Calculated properties

- Cu impurity at the coincidence-matched Mo(110)/bilayer-graphene heterointerface, solute density one per 1.12 nm², 16:22 coincidence cell, 6.2° rotation, graphene strained by -0.1% and -2.6%: r²SCAN+rVV10 (remark: not checked against measurements; an idealized interface, with no sites tried inside the graphene) free-surface segregation energy from a substitutional site in bulk Mo (negative if bound) (solute on the graphene fracture surface) 2.32 eV
- interfacial Sc at coincident Mo(001)/TiN(001), solute coverage 1 atom per 0.79 nm², 8:9 coincidence cell, 45° rotation, TiN strained -0.7% and -0.7%: r²SCAN (remark: not checked against measurements; an idealized interface, with no sites tried inside the TiN) free-surface segregation energy from a substitutional site in bulk Mo (negative if bound) (solute on the Mo fracture surface) -1.78 eV